| Crystal | Space group | Case | Functional | Result |
|---|---|---|---|---|
| ordered Sn0.2Ge0.2Si0.6 | R3m, no. 160 | Sb incorporated on the Sn sublattice (site 2 of 2), substituted fraction x = 1/6 | r2SCAN meta-GGA | unit-cell edge length a 4.036 Å; unit-cell parameter c 49.59 Å; avg. dopant–NN distance (4 neighbors) 2.582 Å; lattice volume change on a per-atom basis -0.213 % |
| Ge2Si | F222, no. 22 | As incorporated on the Ge sublattice (next to 4 Si), -1% biaxial strain in the (110) plane (cubic {100}), 12.5% As substitution | DFT (PBEsol) | unit-cell edge length a 5.551 Å; lattice parameter b 5.686 Å; unit-cell parameter c 16.58 Å; avg. dopant–NN distance (4 neighbors) 2.440 Å; lattice volume change on a per-atom basis 0.634 % |
| Ta2NbAl9 | C2/m, no. 12 | - | DFT-LDA | unit-cell edge length a 9.292 Å; lattice parameter b 3.802 Å; unit-cell parameter c 11.39 Å |
| BiSbS3 | Cm | Pb substituting for Bi (3-fold site), 1 in 6 | PBE+D3(BJ) | unit-cell edge length a 14.41 Å; lattice parameter b 3.854 Å; unit-cell parameter c 8.629 Å; avg. dopant–NN distance (3 neighbors) 2.761 Å; lattice volume change on a per-atom basis -1.161 % |
| Al2NP | C222, no. 21 | O incorporated on the P sublattice, at a (110) biaxial strain of +0.8% (ordered structure's axes), site fraction 1/8 | DFT (PBE) | unit-cell edge length a 4.786 Å; lattice parameter b 4.993 Å; unit-cell parameter c 4.954 Å; avg. dopant–NN distance (4 neighbors) 2.065 Å; lattice volume change on a per-atom basis -2.680 % |
| YGaAl4N6 | Cm, no. 8 | Ge incorporated on the Al sublattice (site 2 of 4), substituted fraction x = 1/8 | DFT (PBE) | unit-cell edge length a 17.16 Å; lattice parameter b 3.272 Å; unit-cell parameter c 5.219 Å; avg. dopant–NN distance (4 neighbors) 2.085 Å; lattice volume change on a per-atom basis 2.228 % |
| LaPt2Zn | P6_3/mmc, no. 194 | In incorporated on the Zn sublattice (site 1 of 3), substituted fraction x = 1/6 | DFT (PBEsol) | unit-cell edge length a 5.570 Å; unit-cell parameter c 16.74 Å; avg. dopant–NN distance (6 neighbors) 2.720 Å; lattice volume change on a per-atom basis 1.862 % |
| ordered AlP0.5Sb0.5 | R3m, no. 160 | - | DFT (PBEsol) | unit-cell edge length a 4.106 Å; unit-cell parameter c 20.24 Å; mass density 3.485 g/cm^3; mean nearest-neighbour distance 2.450 Å; closest atom–atom distance 2.372 Å |